## amorphous Al2O3 between TiN(001) electrodes with 5.2 more O per nm², Al atom (bonded to 4 O at 1.73 to 1.98 Å; 2.1 Å from the defect's centre; 3.6 Å into the amorphous Al2O3 from the electrode's outer plane) at an O vacancy (2.1 Å into the amorphous Al2O3 from the electrode's outer plane) in a stack
r2SCAN ΔSCF results
remark: atoms' shifts narrowly missed their lab check; one small model of the interface; the stack has a lower, rebuilt form; the oxide's binding energies are probably too high
core-level Al 2p binding energy (from the Fermi level, calibrated to one measured line): 75.29 eV

## amorphous Al2O3 sandwiched between two Mo(110) electrodes, Al atom (bonded to 3 O at 1.79 to 1.91 Å and 2 Mo at 2.66 to 2.97 Å; 2.3 Å into the amorphous Al2O3 from the electrode's outer plane) in a stack
r2SCAN ΔSCF results
remark: atoms' shifts narrowly missed their lab check; one small model of the interface; the stack has a lower, rebuilt form; the oxide's binding energies are probably too high
core-level Al 2p binding energy (from the Fermi level, calibrated to one measured line): 73.58 eV